First-principles data

Within drift-diffusion with the PBEsol/HSE06 barrier, TiN on 2.4 nm HfO2 and 0.7 nm SiO2, cap plane with 1 Sc, contact plane with 4 W, second plane with 2 O is found to have a threshold voltage (Vt) of 0.277 V and a 2D carrier density in the channel of 5.74 10¹²/cm².
Within LDA, the MoC/1.8 nm HfO2/0.4 nm SiO2 gate stack (cap plane: 1 Al, contact plane: 2 Ir) is found to have a threshold voltage (Vt) of 0.419 V, a log₁₀ of the leakage current density through the gate stack of -2.62 A/cm², a 2D carrier density in the channel of 5.58 10¹²/cm², an effective work function φ_eff of 4.61 eV and a work of separation W_sep of 3.63 J m⁻².
Within drift-diffusion with the PBEsol barrier (HSE06 oxide band edges), the TiC/1.8 nm HfO2/0.74 nm SiO2 gate stack with 1 N in the O layer is found to have a threshold voltage (Vt) of -0.365 V and a 2D carrier density in the channel of 16.9 10¹²/cm².
Within drift-diffusion with the PBEsol/HSE06 barrier, the HfN/2.4 nm HfO2/0.5 nm SiO2 gate stack with 3 C in the O layer is found to have a threshold voltage (Vt) of 0.241 V.